r2SCAN run on UGa2 (P6/mmm) finished: partial DOS of U 6d states at E_F per eV and U atom = 0.59, partial DOS of U 5f states at E_F per eV and U atom = 0.99, partial DOS of Ga 4s states at E_F per eV and Ga atom = 0.007, partial DOS of Ga 4p states at E_F per eV and Ga atom = 0.15
r2SCAN run on Au4 Mg3 Y1 (P4/mmm) finished: number of electrons in occupied 4d states per Y atom = 2.5, Y 4d-band center vs. E_F (occupied states) = -2.91 eV, number of electrons in occupied 5d states per Au atom = 9.7, Au 5d-band center vs. E_F (occupied states) = -5.02 eV
r2SCAN run on Au1 Ba1 Sn3 (I4mm) finished: R(450 nm) = 57 %, R(550 nm) = 58 %, R(633 nm) = 58 %, R(650 nm) = 57 %
r2SCAN run on Co1 Nb1 Ru1 Sc1 (F-43m) finished: ε_2 at 0.5 eV excluding the intraband (Drude) term = 71, ε_2 at 0.75 eV excluding the intraband (Drude) term = 41, ε_2 at 1 eV excluding the intraband (Drude) term = 24, ε_2 at 1.25 eV excluding the intraband (Drude) term = 25, ε_2 at 1.5 eV excluding the intraband (Drude) term = 23, ε_2 at 2 eV excluding the intraband (Drude) term = 24